First-principles data

With r2SCAN+rVV10, we obtain for one Mo atom on a free-standing octahedral (1T) TiS₂ monolayer missing one S atom from its upper face (remark: this method missed its lab check) an adsorption energy at the most stable site, relative to the isolated atom (positive = bound) of 4.01 eV, an ETS (through-sheet penetration, free atom = 0) of -2.43 eV, an energy relative to bulk Mo at its deepest site of 1.99 eV, a transition-state energy for passing through the sheet, relative to bulk Mo of 3.56 eV, an energy at the most stable site relative to an adatom on the pristine sheet of 0.02 eV and an energy relative to an adatom on the pristine sheet at the transition state for passing through of 1.60 eV.
With HSE06 ΔSCF on r2SCAN geometries, we obtain for an O atom (neighbours Zn at 1.98 Å (which has 4 O), Zn at 1.98 Å (4 O), In at 2.05 Å (4 O); 2.66 Å from the defect) at interstitial H (charge -1; as H on metal; nearest metals Ga at 1.6 Å, In at 2.3 Å, Zn at 2.7 Å, Ga at 3.0 Å and Ga at 3.0 Å) in amorphous InGaZnO4 of low density (4.75 g/cm³) (remark: not checked against measurements; a learned potential made the glass; usually not the lowest form at this charge; includes a lasting rearrangement of the glass; without the cell's charged background, about 0.2 eV higher per unit of positive charge) a XPS chemical shift ΔEb of the O 1s level relative to its mean in the defect-free film of -0.93 eV.
Calculations on gaseous TiOF2 (name: difluorooxotitanium) with binary-encounter-Bethe (BEB) theory on Hartree-Fock orbitals with an ωB97M-V threshold (remark: not checked against measurements; its ionization threshold is unsure; Hartree-Fock's electronic state may differ from DFT's) yield a maximum total electron-impact ionization cross section of 6.14 Å² and a peak position of the electron-impact ionization cross section of 112 eV.
Calculations on an isolated pair of neutral O and Re atoms (lowest electronic state found, classical scattering by the repulsive part of the potential, by centre-of-mass energy) with scalar-relativistic PBE0 (remark: not checked against measurements) yield a diffusion cross section at 100 eV of 2.71 Å², a diffusion cross section at 300 eV of 1.73 Å², a diffusion cross section at 1000 eV of 0.923 Å² and a diffusion cross section at 3000 eV of 0.450 Å².
Calculations on polar orthorhombic (Pca21) ZrO2 with Ba on 3.12% of the cation sites and compensating vacancies on 1.56% of the O sites (clamped to the polar phase's (111) plane at 0% biaxial strain, in its own lowest orientation, one quasi-random Zr31BaO63 cell) with r2SCAN+rVV10 (remark: not checked against measurements) yield a short lattice constant of the pseudocubic cell of 5.063 Å, a length of the middle pseudocubic axis of 5.106 Å and a longest cell edge in the pseudocubic setting of 5.291 Å.
With PBE0-D3(BJ) on r2SCAN+rVV10 geometries, we obtain for the reaction Si-C + H2O → Si-OH + H-C of one molecule with one Si-C bond in carbon-bridged OSG (SiCOH) with bridging CH₂:O = 1:3 (model Si₃₂C₁₆O₄₈H₃₂) (a single 1.87 Å bond, picked for its low product energy, between the attacked Si (bound to 2 O, 2 C) and the leaving C (bound to 2 H, 2 Si, angles to the bond 107°, 111°, 116°)) (remark: the same calculation in r2SCAN+rVV10 missed its lab check on reaction energies; the glass is a bond-switching model) a reaction energy ΔE referenced to the isolated molecule and the bare glass, negative if favorable of -1.15 eV.
Calculations on off-center Cl on Ti's site in TiSi2 [Fddd] (with a the shortest axis and c the longest) with r²SCAN yield a point-defect relaxation volume from a 192-site supercell calculation of 12.1 Å³, a minimum interatomic distance between the defect atom and Si of 2.29 Å, an off-centre displacement of the Cl defect atom from its site of 1.03 Å and a Bader charge of the Cl defect atom of -0.89 e.
With ωB97M-V/SMD//B3LYP-D4, we obtain for the breaking of the Ge-Si bond in a cluster model of SiGe, GeH₂(OH)-SiH₃, on reaction with HF in the aqueous phase (direct reaction in 1 M etchant without forming an adduct, 3 extra explicit solvent waters) (remark: this method missed its lab check; ωB97M-V's barriers for Ge and SiGe are far above those from measured etch rates) an electronic part (gas phase) of the Gibbs activation barrier at 25 °C of 169.7 kJ/mol, a continuum solvation term of the activation Gibbs energy ΔG‡ at 25 °C of -50.8 kJ/mol, a ZPE correction to the activation free energy at 25 °C of -11.3 kJ/mol, a thermal enthalpy part of the Gibbs energy barrier at 25 °C of 3.2 kJ/mol and an activation entropy term −TΔS‡ at 25 °C of 39.5 kJ/mol.
Calculations on SiF_ads + H_ads -> HF_ads + Si_ads on t-MoSi₂(112) (Si-terminated) with harmonic transition-state theory on r2SCAN+rVV10//rev-vdW-DF2 (remark: the same calculation in rev-vdW-DF2 missed its lab check on barriers; the surface itself rearranges) yield a log10 of the forward rate constant in s⁻¹ at 200 °C, per site at unit coverages of -11.4, a log10 of the forward rate constant in s⁻¹ at 300 °C, per site at unit coverages of -7.1 and a log10 of the forward rate constant in s⁻¹ at 400 °C, per site at unit coverages of -4.1.
With r2SCAN+rVV10, we obtain for AlMe3 adsorbed on bare amorphous HfO2 (intact molecule, surface coverage 0.84 nm^-2) (remark: one small patch, and a learned potential made the glass) a shortest bond length between an C atom of the adsorbate and an Hf atom of the surface of 2.43 Å, a shortest bond length between an H atom of the adsorbate and an Hf atom of the surface of 2.22 Å, a shortest bond length between an Al atom of the adsorbate and an O atom of the surface of 1.80 Å, a largest Al-C bond length change upon adsorption of 0.163 Å and a largest C-H bond length change upon adsorption of 0.013 Å.
Calculations on formation of the F⁺ fragment ion from gaseous (COF)₂⁺ by neutral loss of OCFCO (parent molecule: oxalyl fluoride) with ωB97M-V//ωB97X-D3(BJ) (remark: not checked against measurements) yield a D(0 K) of 10.38 eV.
Calculations on the Cl-for-O substitution in amorphous In-Zn oxide with 1 In to every 1 Zn (at the oxygen site with four indium nearest neighbours at 2.08, 2.09, 2.26 and 2.33 Å prior to defect formation) with HISS (remark: a learned potential made the glass; not checked against measurements; one site in one model; includes a lasting rearrangement of the glass) yield a ΔE_rxn of O vacancy filling (½Cl₂ reference, charge +2 → +1, EF = EC, negative when favored) of -1.77 eV.
Calculations on the reaction Mo(CO)5* + H2 → Mo(CO)4(H2)* + CO on TiN(111), with a full layer of O in the places of the next N, and H on one O in three, carrying the product of Mo(CO)6 → Mo(CO)5* + CO (0.93 nm² cell, gas at 10 Pa) with transition-state theory on rev-vdW-DF2//r2SCAN+rVV10 (remark: not checked against measurements; the ligand could probably leave far faster unaided; the precursor's own reaction is doubtful; the saddle may be that of another motion) yield a decadic logarithm of the rate coefficient in s⁻¹ for reaction out of the adsorbed state at 250 °C of 2.8.
With transition-state theory on r2SCAN+rVV10, we obtain for the reaction RuO4 → RuO3* + O* on Cu₂O(100) with 5.6×10¹⁴ cm⁻² bridging OH (copper native oxide model) (1.43 nm² surface unit cell, gas-phase pressure of 10 Pa) (remark: this method missed its lab check on sticking probabilities; a lower path may exist; a spin crossing wasn't calculated; a structure isn't fully relaxed; an electron probably moves on adsorption; its electronic state is in doubt; the product can fall back, so it assumes a further step that takes 1 s; with estimated vibrations) a log₁₀ of the net reaction rate per surface site (s⁻¹) at 150 °C, side reactions ignored of -11.9, a log₁₀ of the net reaction rate per surface site (s⁻¹) at 250 °C, side reactions ignored of -9.8, a log₁₀ of the net reaction rate per surface site (s⁻¹) at 350 °C, side reactions ignored of -8.4 and a log₁₀ of the net reaction rate per surface site (s⁻¹) at 450 °C, side reactions ignored of -7.3.
With r²SCAN, we obtain for a-Ga₂O₃ with interstitial H (in charge state +1, bonded as H–O(Ga)2 with O–Ga distances 1.94, 1.97 Å, next O 2.74 Å from H) (remark: a learned potential made the glass; this method's wavenumbers just missed their lab check) a harmonic vibrational frequency of the O-H stretch of 3713 cm-1, an oxygen–hydrogen bond length of 0.968 Å and a Bader charge of the hydrogen atom of 0.60 e.
Calculations on GaCl3 adsorbed on bare Ge(100), with buckled dimers (p(2×2)) (coverage 0.78 per nm², intact) with r2SCAN+rVV10 yield a shortest bond length between an Cl atom of the adsorbate and an Ge atom of the surface of 2.41 Å, a shortest bond length between an Ga atom of the adsorbate and an Ge atom of the surface of 2.41 Å and a largest Ga-Cl bond length change upon adsorption of 0.343 Å.
With r2SCAN-D4//ωB97X-D3(BJ), we obtain for the RuOF + O⁺ + 2e⁻ channel in the electron ionization of gas-phase RuO₂F (remark: not checked against measurements; a ground state's spin is unsure) a 0 K thermochemical limit for the reaction of 19.05 eV.
Calculations on the gas-phase dissociative ionization e⁻ + HfCl2(OMe) → HfCl2⁺ + OCH3 + 2 e⁻ with r2SCAN-D4//ωB97X-D3(BJ) (remark: not checked against measurements) yield a 0 K thermochemical limit for the reaction of 12.66 eV.
Calculations on the Cr(Zr) defect in m-zirconium dioxide (total magnetic moment 3 μB for q = -1 and 4 μB for q = -2) with DD-r2SCAN (remark: one vibration describes it poorly; the host also self-traps holes; such values missed their lab check) yield a luminescence band width at 0 K for capture of a hole by the defect with charge -2 of 0.46 eV.
Calculations on an O atom (bonded to 3 Ga and 1 Zn; 2.29 Å from the defect) at an O vacancy holding one H (charge -1; as H on metal; the missing O was bonded to 3 Ga; nearest metals Ga at 1.8 Å, Ga at 2.0 Å, Ga at 2.3 Å, In at 2.8 Å and Ga at 2.9 Å) in amorphous In-Ga-Zn oxide (In:Ga:Zn = 1:4:1) with r²SCAN (remark: not checked against measurements; a learned potential made the glass; metals trap two of the electrons, and in HSE06 such forms are almost never as stable as charge +1; includes a lasting rearrangement of the glass; without the cell's charged background, about 0.2 eV higher per unit of positive charge; with the core hole its sign may differ) yield an initial-state chemical shift of the O 1s binding energy from its mean in the defect-free film of 0.94 eV and an initial-state O 1s core-level binding energy shift relative to the same atom in the defect-free structure of 0.58 eV.
With HSE06 on r2SCAN geometries, we obtain for an O atom (bonded to 2 In and 2 Zn; 2.74 Å from the defect) at an O vacancy holding one H (charge -1; as H on metal; the missing O was bonded to 3 In; nearest metals In at 1.9 Å, In at 2.2 Å, In at 2.4 Å, In at 2.5 Å and Ga at 3.6 Å) in amorphous mixed oxide of indium, gallium and zinc in the atomic proportions 5:1:6 (remark: such values missed their lab check; a learned potential made the glass; it may ionize in a larger cell; metals trap two of the electrons, and in HSE06 such forms are almost never as stable as charge +1; includes a lasting rearrangement of the glass) a ¹⁷O quadrupolar coupling constant C_Q of 1.22 MHz.
Calculations on TiP-type zirconium monoarsenide [P6₃/mmc, #194] (after r2SCAN structural relaxation) with LAK yield a ρ₀λ product along a (constant mean free path approximation) of 23.4 ×10⁻¹⁶ Ω m², a ρ₀λ product along c (constant mean free path approximation) of 39.7 ×10⁻¹⁶ Ω m² and a resistivity × mean free path (constant MFP, based on direction-averaged conductivity) of 27.1 ×10⁻¹⁶ Ω m².
Calculations on Mg on C's site in 3C-SiC [F-43m] (charge +4, Mg relaxed off the site, like an interstitial beside a vacancy, no free-carrier scattering) with PBEsol (partly with r2SCAN force constants) + T-matrix and Boltzmann transport (remark: the same calculation in r2SCAN missed its lab check on dopants that give free carriers; the defect's scattering is probably a little low; may not be converged in the phonon mesh; from a small supercell, whose images affect the defect strongly) yield a κph (T = 300 K, n_def = 1 × 10¹⁷ cm⁻³) of 478 W m⁻¹ K⁻¹, a lattice thermal conductivity at room temperature for a defect concentration of 1 × 10¹⁸ cm⁻³ of 448 W m⁻¹ K⁻¹, a kL (300 K, defect conc. 1e19 cm⁻³) of 337 W m⁻¹ K⁻¹ and a κL at room temperature with 1 × 10²⁰ defects/cm³ of 164 W m⁻¹ K⁻¹.
With RPBE//rev-vdW-DF2, we obtain for the reaction H2O* + O* → 2 OH* on Al-terminated γ-TiAl(110) (remark: not checked against measurements) a reaction energy E_rxn, non-interacting separate adsorbates of 0.01 eV.